DFT results

ωB97M-V with measured sublimation enthalpies predicts that the reaction Mo(acac)3(g) + 9/2 CH3CH2OH(g) → Mo(s) + 21/2 CH3CHO(g) + 3/2 C2H4(g) (acac: acetylacetonate) (remark: this method missed its lab check) has an enthalpy of reaction at 298 K of 6.04 eV.
ωB97M(2) with measured sublimation enthalpies gives the reaction Rh(acac)(cod)(g) + 41/6 Zn(C2H5)2(g) → Rh(s) + 41/6 Zn(g) + CH2CO(g) + 56/3 C2H4(g) + CO(g) + 16/3 H2(g) (acac: acetylacetonate, cod: 1,5-cyclooctadiene) (remark: the same calculation in ωB97M-V missed its lab check) an enthalpy of reaction at 298 K of 18.74 eV.